Calculated properties

At the PBEsol with a finer k-mesh on r2SCAN+rVV10 geometries level, a shorted capacitor of polar (Pca21) ZrO2 (111) between Ru(0001) electrodes (6 cation planes thick, hcp Ru strained to fit the film, abrupt single-domain model, polarization counted from cubic fluorite, with 1/2 O removed for each outermost cation at its top interface, polarized away from the top interface) (remark: not checked against measurements; includes any change in the interface's reconstruction) shows an uncorrected ΔE_red (stoichiometric → reduced interface, vs. O2 at 0 K) of 3.62 eV per O removed.